First-principles data

According to BLYP, LaCdZnAl2 intermetallic in I-4m2 has a volume of 23.2 Å³ per atom.